Simulation summary

trigonal Tl$_{2}$MnCoBr$_{6}$ in #164 (+0.75% biaxial strain parallel to (0001)) was studied in PBE (remark: doubtful), where its spin polarization P close to the Fermi level equals -63.61 %.

Within PBE, cubic ScTi$_{3}$N$_{4}$ in #221 (+1% biaxial strain parallel to (001)) is found to have a density of states within about 0.2 eV of the Fermi energy of 0.396 states/eV per atom, an E(ε) − E(0) of 3.626 meV/atom and a mean biaxial stress (tension positive) of 5.732 GPa.

Within LDA, Janus SnSSe in P3m1 (at 1 GPa) is found to have a mean atomic volume of 22.4 Å³/atom.

monoclinic ordered Mg$_{0.4}$Zn$_{0.6}$O in #8 (under uniaxial strain of +1% in the [100] direction) was studied in rigid-ion Morse (force field), where its mean atomic volume equals 11.9 Å³/atom.

trigonal ordered WSnS$_{1.5}$Se$_{2.5}$ in #156 (at 2 GPa) was studied in PBE+D3(BJ), where its mean atomic volume equals 20.3 Å³/atom.

Cr2MnSb3 in P-3m1 was studied in PBEsol, where its net spin moment equals 1.33 μB per atom.

hexagonal InBNP in #187 was studied in PET-OMAD-S+D3(BJ) (machine-learned potential), where its stiffness matrix element C44 equals 8.79 GPa and its ν (Hill average) equals 0.323.

Within PET-OMat-S (machine-learned potential), MnPtNi2 in Pmmm (+1% uniaxial strain along [001]) is found to have a mean atomic volume of 12.7 Å³/atom.

Within vdW-DF, Sc3RuC4 in Immm is found to have a density of states within about 0.2 eV of the Fermi energy of 0.345 states/eV per atom.

YLuAl₂O₆ in #164 was studied in LAK (remark: doubtful: it includes the strain energy of another functional's geometry), where its ΔE$_{f}$ equals -3.62 eV/atom.

cubic Cs$_{3}$FeF$_{6}$ in #225 was studied in r²SCAN, where its largest local spin magnetic moment μ$_{spin}$ equals 4.290 μ_B.

hexagonal Ni$_{2}$In in #194 (at 6 GPa) was studied in r²SCAN, where its (V − V$_{0}$)/V$_{0}$ equals -3.478 %.

orthorhombic ordered In$_{0.75}$Al$_{0.25}$Sb$_{0.75}$As$_{0.25}$ in #47 (uniaxial strain ∥ [100]: +1.6%, transverse dimensions constant) was studied in PBE, where its average nearest-neighbor distance equals 2.885 Å, its shortest Al–neighbor distance in the first coordination shell equals 2.862 Å and its largest Al–ligand distance in the first coordination shell equals 2.941 Å.

Within PET-OMat-S (machine-learned potential), cubic ReMn$_{2}$Si in #225 (remark: without LO-TO splitting) is found to have a highest phonon wavenumber at q = 0 (without LO–TO splitting) of 305 cm^-1.

monoclinic ordered Ge$_{1.5}$Si$_{1.5}$N$_{4}$ in #6 ((100) biaxial strain, ε$_{∥}$ = +2.4%, ε$_{⊥}$ = 0) was studied in PBE (remark: doubtful), where its E(ε) − E(0) equals 18.01 meV/atom.

Within MACE-MPA-0 (machine-learned potential), trigonal ZrSiGe$_{2}$ in #156 (remark: without LO-TO splitting) is found to have a highest phonon wavenumber at q = 0 (without LO–TO splitting) of 332 cm^-1.